According to r2SCAN ΔSCF on r2SCAN+rVV10 geometries, a surface Mo atom (bonded to 10 Mo, and to Ga of the adsorbate; 0.1 Å above the adsorbate-free surface's top heavy atom; one of 3 alike) beside reacted GaCl3 (split into Ga (on Mo) and 3 × Cl (on Mo)) on adsorbate-free Mo (110) facet (surface coverage 0.89 nm⁻²) (remark: its lab check passed, but had no case like this; other products may be lower) has a Mo 3d5/2 core-electron binding energy (CEBE) from EF on a scale anchored to one measured line of 227.71 eV, a Mo 3d5/2 BE shift from the substrate signal of -0.18 eV, a Mo 3d5/2 core-level shift excluding final-state screening, relative to the same line of the substrate of -0.05 eV and a Mo 3d5/2 final-state shift vs. the substrate line of -0.13 eV.